{"formula": "TiBr2I", "sg": "Cmcm", "xc": "rev-vdW-DF2", "formation energy [eV per atom]": -1.39}
{"formula": "TaNbMoP3", "sg": "Amm2", "case": "(010) surface, 4.9 Å film", "xc": "r²SCAN+SOC", "remark": "doubtful: the cells may differ in a second way, such as a distortion that only some of them made, so their differences needn't come from the stated change", "density of states within about 0.2 eV of the Fermi level [states/eV per atom]": 0.663}
{"formula": "Eu2SeS3", "sg": "Imm2", "xc": "PBEsol", "density of states within about 0.4 eV of the Fermi level [states/eV per atom]": 1.503, "spin polarisation near the Fermi level [%]": 93.85, "largest spin moment on one atom [μB]": 6.241, "energy of mixing from EuSe2 and EuS2 in the Immm structure [meV/atom]": -10.16}
{"formula": "Al3Au2RhZrHf2", "sg": "Amm2", "xc": "r²SCAN+SOC", "density of states within about 0.2 eV of the Fermi level [states/eV per atom]": 0.447}
{"formula": "AlCr", "sg": "Fd-3m", "xc": "r2SCAN", "theoretical widest gap near the Fermi level [eV]": 0.528, "theoretical gap between filled and empty levels [eV]": 0.528}
{"formula": "Al3Ga3As5Sb", "sg": "Pm", "case": "V_As (q = 0) defect (site 5 of 5), relative to the pure elements, supercell of 24 atoms", "xc": "r2SCAN", "formation energy [eV]": 4.14}
{"formula": "ScRbO2", "case": "(110)-oriented slab, about 10 Å thick, orientation given in the ordered crystal's axes, with potassium in place of the outermost rubidium", "xc": "HISS", "theoretical smallest direct gap [eV]": 4.708}
{"formula": "(010)-oriented CuRh5Y6 surface", "sg": "Cmmm", "case": "7.2 Å thick", "xc": "r²SCAN+SOC", "remark": "doubtful", "density of states within about 0.2 eV of the Fermi level [states/eV per atom]": 0.619}
{"formula": "(110)-oriented CoFe6 surface", "sg": "I4/mmm", "case": "4.0 Å thick", "xc": "r2SCAN", "work function [eV]": 4.84}
{"formula": "Nb2O5", "sg": "C2/m", "case": "Y_Nb defect, 1 out of 8", "xc": "HSE06", "remark": "doubtful: two programs disagree under PBEsol", "lattice constant c [Å]": 6.460}
{"formula": "ordered PbS0.25Se0.75", "sg": "P2_1/m", "case": "V_Se (q = 0) defect (site 3 of 3), relative to the pure elements, supercell of 32 atoms", "xc": "r2SCAN", "formation energy [eV]": 2.47}
{"formula": "Li2TeI6", "case": "neutral Li-on-Te antisite in a sheet, 63-atom cell", "xc": "PBEsol", "height between the outermost atoms [Å]": 3.639, "mean outward shift of the defect site's first shell of neighbours [Å]": -0.065, "largest shift of a host atom [Å]": 0.261}
{"formula": "CoFePI", "sg": "Pmm2", "case": "isolated sheet, layer count 1", "xc": "r²SCAN+rVV10", "cleavage energy [J/m²]": 0.59}
{"formula": "MoVTa2C2", "sg": "P3m1", "case": "Mn_V defect, 1 out of 4", "xc": "HISS", "remark": "doubtful: the average over energy may be far from the value at the Fermi level itself, and can even change the other way", "density of states within about 0.4 eV of the Fermi level [states/eV per atom]": 0.326}
{"formula": "Mo2SSeTe2", "sg": "Cm", "case": "isolated sheet, layer count 1", "xc": "SCAN+rVV10", "remark": "doubtful: it includes the strain energy of another functional's geometry", "formation energy [eV per atom]": -0.48}
{"formula": "Ga3FeLa3Ge2", "sg": "P31m", "xc": "HSE06", "density of states within about 0.4 eV of the Fermi level [states/eV per atom]": 0.317}
{"formula": "(100)-oriented Ni2PtCo surface", "sg": "I4/mmm", "case": "9.0 Å thick", "xc": "optB88-vdW", "magnetic moment [μB per atom]": 0.90}
{"formula": "Al6GaP4As3", "sg": "R3m", "case": "V_As (q = 0) defect (site 1 of 3), 42 atoms per supercell", "xc": "PBEsol+D3(BJ)", "remark": "doubtful: the moment doesn't fit the electron count, so bands are partly filled on this k-mesh", "net spin moment of the cell [μB]": 0.750, "largest spin moment on one atom [μB]": 0.066}
{"formula": "NiCaN", "sg": "P4_2/mmc", "case": "P_N defect, 1 out of 8", "xc": "PBEsol", "density of states within about 0.4 eV of the Fermi level [states/eV per atom]": 0.490}
{"formula": "Ga2Mg2S5", "sg": "P-3m1", "xc": "rVV10", "electron effective mass [electron masses]": 0.19}
{"formula": "CoCs2S2F", "sg": "P-3m1", "xc": "HISS", "theoretical widest gap near the Fermi level [eV]": 2.635, "theoretical gap between filled and empty levels [eV]": 2.635}
{"formula": "CoTeS2", "sg": "R-3m", "xc": "r²SCAN+rVV10", "density of states within about 0.4 eV of the Fermi level [states/eV per atom]": 0.409}
{"formula": "Sn2Sb2Te5", "sg": "P-3m1", "case": "neutral H interstitial, 36-atom cell, from the pure elements", "xc": "HSE06", "remark": "doubtful: it includes the strain energy of another functional's geometry", "formation energy [eV]": 1.36}
{"formula": "PtSnS", "sg": "Pca21", "case": "(100) surface, 6.1 Å film", "xc": "r2SCAN", "theoretical smallest direct gap [eV]": 1.419}
{"formula": "(100)-oriented W3Ta surface", "sg": "Immm", "case": "9.5 Å thick", "xc": "PBEsol", "work function [eV]": 4.28}
{"formula": "GaRh2Mn", "sg": "Fm-3m", "case": "Ni_Mn defect, with 25% nickel", "xc": "HSE06", "density of states within about 0.4 eV of the Fermi level [states/eV per atom]": 0.205, "spin polarisation near the Fermi level [%]": 10.06, "net spin moment of the cell [μB]": 16.25, "largest spin moment on one atom [μB]": 4.180}
{"formula": "Sr2RhAuN", "sg": "P4/mmm", "xc": "HSE06", "elastic constant C33 [GPa]": 300.9, "elastic constant C44 [GPa]": 24.72, "Poisson's ratio (Hill average)": 0.278, "longitudinal speed of sound in a polycrystal [km/s]": 4.063, "transverse speed of sound in a polycrystal [km/s]": 2.254, "elastic Debye temperature [K]": 266.7}
{"formula": "GeS2", "sg": "Fdd2", "case": "C substituting for S (site 1 of 3), 1 in 24", "xc": "HSE06", "theoretical widest gap near the Fermi level [eV]": 2.738, "theoretical gap between filled and empty levels [eV]": 2.738, "net spin moment of the cell [μB]": 2, "largest spin moment on one atom [μB]": 1.102, "lab value": "undoped GeS2 (phase not stated): band gap 3.4 eV"}
{"formula": "ordered Sn0.1Ge0.1Si0.8", "sg": "P1", "case": "Ge_Si (q = 0) defect (site 6 of 8), relative to the pure elements, supercell of 30 atoms", "xc": "MACE-MPA-0 (machine-learned potential)", "formation energy [eV]": 0.01}
{"formula": "NaGeBiTe3", "sg": "P3m1", "case": "V_Bi (q = 0) defect, relative to the pure elements, supercell of 24 atoms", "xc": "r2SCAN", "formation energy [eV]": 2.43}
{"formula": "(0001)-oriented Ag3Au2 surface", "sg": "R-3m", "case": "11.8 Å thick", "xc": "r²SCAN+SOC", "work function [eV]": 4.57}
{"formula": "(11-20)-oriented WNb2ZrN4 surface", "sg": "P3m1", "case": "4.5 Å thick", "xc": "optPBE-vdW", "work function [eV]": 4.09}